Simulation summary

clean h-La$_{2}$O$_{3}$(0001) surface, Si atom (in Cl2HSi; bonded to H and 2 Cl, and to O of the surface) of reacted SiHCl3 (split into Cl2HSi (on La and O) and Cl (on La)), surface concentration Γ = 0.83 nm⁻² | PBEsol ΔSCF on r2SCAN+rVV10 geometries (remark: not checked against measurements; other products may be lower; a little less sure, as it converged slowly) | ΔBE(Si 2p3/2) vs. Si bonded to H and 3 Cl in SiHCl$_{3}$(g): -2.28 eV
reaction CH3C* → CH3* + C* on Al/Cu-terminated η2-CuAl(001) (axes b < c < a) | RPBE//rev-vdW-DF2 | intrinsic activation energy of the surface step, from the adsorbed reactant: 1.88 eV
low-density a-InGaZnO$_{4}$ (ρ = 4.75 g/cm³), O atom (bonded to 2 Ga and 1 Zn; 2.79 Å from the defect) at an O vacancy holding two H (charge 0; as two H on metals; the missing O was bonded to 1 In and 3 Zn; nearest metals Zn at 1.8 Å, In at 1.9 Å, Zn at 2.0 Å, Zn at 3.2 Å and Zn at 3.2 Å) | r²SCAN (remark: not checked against measurements; a learned potential made the glass; includes a lasting rearrangement of the glass; with the core hole its sign may differ) | initial-state O 1s core-level binding energy shift relative to the O average in the defect-free film: 0.38 eV | initial-state O 1s core-level binding energy shift relative to the same atom in the defect-free structure: 0.27 eV
the transition state in the aqueous cleavage of the Ge-Si bond of Ge(SiH3)2(OH)-SiH3 (a cluster model of SiGe) by acid hydrolysis with H3O⁺, 3 further explicit waters, etchant at 1 mol/L, direct path with no adduct; at this point: Ge-O forms, Ge-Si breaks and H transfer | ωB97M-V/SMD//B3LYP-D4 | bond order (Wiberg) of the Ge–Si linkage to the departing fragment: 0.12 | intrinsic atomic orbital (IAO) charge on the Ge center: 0.74 e | IAO charge on the leaving Si: -0.11 e | Wiberg bond index of the forming Ge–O bond: 0.62
amorphous In-Ga-Zn-O (In:Ga:Zn = 1:1:2), O atom (neighbours Ga at 1.84 Å (which has 4 O), Ga at 1.85 Å (4 O), Zn at 2.01 Å (4 O)), defect-free quenched configuration #7, spectral broadening 1 eV, measured ZnO peak used as the energy calibration standard | r2SCAN with a full core hole (remark: such values missed their lab check; a learned potential made the glass) | O K-edge absorption onset at a cross section of 0.25 Mb: 532.48 eV | normalized first moment of the O K-edge XAS spectrum over 528–548 eV: 538.79 eV | O K-edge XAS peak position (1st of 4 peaks): 534.7 eV | O K-edge absorption peak energy (2nd of 4 peaks): 537.1 eV | photon energy at the 3rd of 4 O K-edge absorption maxima: 544.6 eV | X-ray absorption peak energy E$_{p}$ (O K edge, 4th of 4 peaks): 546.9 eV
amorphous Ga-Zn-O with Ga:Zn = 1:5, O atom (neighbours Ga at 1.89 Å (which has 4 O), Zn at 1.92 Å (3 O), Zn at 2.15 Å (4 O), Zn at 2.25 Å (5 O)), defect-free quenched configuration #3, spectral broadening 1 eV, measured ZnO peak used as the energy calibration standard | r2SCAN with half a core hole (remark: such values missed their lab check; a learned potential made the glass) | O K-edge absorption onset at a cross section of 0.25 Mb: 532.02 eV | normalized first moment of the O K-edge XAS spectrum over 528–548 eV: 538.47 eV | position of the only O K-edge absorption peak: 536.0 eV
bare α-quartz SiO$_{2}$(0001) reconstructed with surface Si-O-Si bridges, band of the Si-N stretch of N bonded to two C and Si (mixed with the symmetric N-C stretch of CH3 bonded to N; motion of the slab's own bonds; one mode per cell) at the reacting site after the step SiMe3(NMe2) → SiMe3* + NMe2*, slab model with a cell area of 1.4 nm² | rev-vdW-DF2 (remark: the product may have lower forms) | d$_{avg}$ of the bonds involved in the stretching mode: 1.728 Å
Zn-substituted AlAs (F-43m, 1.56% Zn occupancy on the Al site, 3.4×10²⁰ cm⁻³), periodically doped with neutral impurities, r2SCAN cell parameters from before doping, excluding SOC | LAK on r2SCAN geometries (remark: the same calculation in HSE06 missed its lab check) | calculated shift in band-gap energy when the undoped host is given as many holes, balanced by a uniform negative background charge: 0.011 eV | optical effective mass for the same hole doping modelled by a uniform neutralising background instead of dopants: 0.554 m0 | unscreened plasma energy of the undoped host at the same hole concentration with a jellium background: 0.922 eV
the gas-phase ligand exchange Ru(MeCp)2 + AlCl3 → Ru(MeCp)Cl + Al(MeCp)Cl2 | r2SCAN-D4//ωB97X-D3(BJ) (remark: not checked against measurements) | Δ$_{r}$H(298 K): 229.8 kJ/mol
ZrC (space group Fm-3m), F migration by the interstitial mechanism, at rest F takes a site of C and pushes that atom out, under 1 bar of F2, as if the solution stayed dilute and no compound formed | r2SCAN+rVV10 + harmonic transition-state theory on rescaled r2SCAN geometries and vibrations (remark: not checked against measurements; reaching this path from the most stable site may cost more; beyond the dilute limit, so only a formal value) | log₁₀[Φ/(atoms m⁻¹ s⁻¹)] at 100 °C: -13.0 | log₁₀[Φ/(atoms m⁻¹ s⁻¹)] at 400 °C: 0.9 | log₁₀[Φ/(atoms m⁻¹ s⁻¹)] at 800 °C: 7.4
ferroelectric orthorhombic hafnium oxide, Ti at the Hf position, net charge +2, spin quantum number 1, approx. C1 local symmetry | PBEsol on HSE06 geometries (remark: a lower, rearranged state exists; the electron may be partly the host's own) | spin population summed over all Hf atoms: -0.04 electrons | spin population summed over all O atoms: 2.08 electrons | spin population summed over all Ti atoms: -0.04 electrons
borosilicate glass with a 4:15 molar ratio of boron to silicon (model composition Si$_{30}$B$_{8}$O$_{72}$), one NH3 molecule, at one cell's bottleneck, in a ring of 7 Si and 7 O atoms, centred 1.85 Å from the nearest atom of the undisturbed glass, closest contact H to O 2.01 Å | r2SCAN+rVV10 (remark: not checked against measurements; the glass is a bond-switching model; a lower path may be missing) | E$_{TS}$ − E$_{gas}$ for permeation (TS: highest point of the easiest path through the glass, gas: free-gas reference state): 0.54 eV | diffusion activation energy E$_{D}$ (maximum along the most favourable pathway through the glass, measured from the most stable site): 1.59 eV | permeation-barrier zero-point correction ΔE$_{ZPE}$: 0.13 eV